Calculated properties

Crystal & Space group & Method & Result \\
\hline
SnBS3 & P21/c & r2SCAN+rVV10 & elastic constant (C11) 37.2 GPa; elastic constant (C12) 9.1 GPa; elastic constant (C13) 21.0 GPa; elastic constant (C22) 83.2 GPa; elastic constant (C23) 1.0 GPa; elastic constant (C33) 42.9 GPa \\
Ba$_3$Au$_2$In & P4/mmm & DFT-r2SCAN & elastic constant (C11) 48.2 GPa; elastic constant (C12) 22.2 GPa; elastic constant (C13) 23.0 GPa; elastic constant (C33) 49.9 GPa; elastic constant (C44) 15.6 GPa; elastic constant (C66) 17.8 GPa \\